Calculated properties

AM05 gives Ta₃NbWMo₃ (Cmm2) (biaxial ε∥ = -0.5%, (001) plane) a volume per atom of 16.2 Å³ per atom. optB88-vdW predicts that Ti5Nb (Pmmm) has a volume per atom of 17.3 Å³ per atom. DFT (PBEsol) gives Sr₃SnTi₂O₉ (Cmmm) a volume per atom of 12.3 Å³ per atom. r2SCAN meta-GGA predicts that ZrTiO4 (P-4m2) (at 20 GPa) has a volume per atom of 9.7 Å³ per atom. DFT (PBEsol) gives AgPb₃ (P6₃/mmc) a volume per atom of 26.6 Å³ per atom. DFT-LDA gives HfWO5 (I4mm) a heat of formation of -2.88 eV per atom. DFT (PBEsol) predicts that HfZr₃S₈ (Pm) has a heat of formation of -1.59 eV per atom. DFT (PBEsol) gives L12 Ni₃Si (at the lattice parameters of Ni₃Ge) (remark: doubtful) a DOS near EF (about ±0.2 eV) of 0.511 states/eV per atom. HSE06@PBE gives GeSi₄C₅ (P3m1) (at the lattice parameters of HfSi₄C₅) a computed Eg^dir of 3.993 eV. DFT (PBE) gives TiS₂ (P4₂/nmc) (pressure: 4 GPa) a DOS at the Fermi level of 0.026 states/eV per atom. DFT (PBEsol) predicts that Zr₄Ir₇Co (C2/m) has a mass per unit volume of 15.20 g cm⁻³, a nearest-neighbor distance averaged over all atoms of 2.666 Å, a cell length a of 8.811 Å, a b of 5.199 Å, a unit cell dimension c of 8.994 Å and an angle between the a and c axes of the conventional cell of 110.2 degrees. DFT (PBE) predicts that IrPtSi₂ (P2₁/m) ((001) plane strained biaxially by +1.5%, remaining dimensions unchanged) has a DOS near EF (about ±0.2 eV) of 0.146 states/eV per atom, an elastic strain energy of 9.280 meV/atom and a direction-averaged in-plane stress σip (positive for tension) of 6.427 GPa.